Simulation summary

Formula	Space group	System	Method	Maximum local spin moment [μB]
TaTi2O6	P-31m	P-31m-ordered, unlike-pair fraction 33%	hybrid DFT (HSE06)	0.740
Mn2CrGaO6	R3	-	DFT (PBEsol)	3.853